Calculated properties

ZnGeO2 (space group #19) was studied in r²SCAN, where its magnetic moment per atom equals 0.00 μB per atom.
Within r²SCAN, KMnO2 (space group I-42d) is found to have a magnetic moment per atom of 0.00 μB per atom.
Within r²SCAN, NbIn2O3 (space group #147) is found to have a magnetic moment per atom of 0.00 μB per atom.
Mn2V4C3 (space group #123) was studied in r²SCAN, where its magnetic moment per atom equals 0.39 μB per atom.
Ni5TiGe (space group #8) was studied in r²SCAN, where its magnetic moment per atom equals 0.00 μB per atom.
Sn3TiO5 (space group #139) was studied in r2SCAN+rVV10, where its magnetic moment per atom equals 0.00 μB per atom.
Ni2Cu2O5 (space group #164) was studied in r2SCAN+U, where its magnetic moment per atom equals 0.00 μB per atom.
Within r2SCAN+rVV10, aluminium nitride (space group #216) is found to have a magnetic moment per atom of 0.00 μB per atom.
Within HSE, Fe3MnSrO7 (space group #5) is found to have a magnetic moment per atom of 0.00 μB per atom.
Within r2SCAN+rVV10, V2PtTe3 (space group #156) (remark: the magnetic order is undecided) is found to have a magnetic moment per atom of 0.35 μB per atom.
Within r2SCAN+rVV10, ScAsF8 (space group #14) is found to have a magnetic moment per atom of 0.00 μB per atom.
GaMg3N3 (space group #12) was studied in r²SCAN, where its magnetic moment per atom equals 0.00 μB per atom.
Within r2SCAN+U, MnScThO5 (space group Pc) (remark: the magnetic order is undecided) is found to have a magnetic moment per atom of 0.00 μB per atom.
Within r²SCAN, Mn8V7Si (space group #160) is found to have a magnetic moment per atom of 0.01 μB per atom.
CrSi3 (space group #12) was studied in r²SCAN, where its magnetic moment per atom equals 0.00 μB per atom.
Mo4C (space group P-3m1) was studied in r²SCAN, where its magnetic moment per atom equals 0.00 μB per atom.